Q: What does DD-PBE0 on HSE06 geometries give for the La_{Hf}-Si_{Hf} associate in hafnia (#29) (charge 0, spin 1/2, about C1 symmetry, nucleus: Hf with 7 O at 2.06 to 2.20 Å, 2.14 Å from the atom with the most spin) (remark: a lower, rearranged state exists; the electron may be partly the host's own; the isotropic part lacks core polarization)?
A: The isotropic hyperfine coupling constant of ¹⁷⁷Hf is -13.5 MHz and the ¹⁷⁷Hf dipolar HFC A_dip (A∥ = A_iso + 2A_dip) is -0.53 MHz.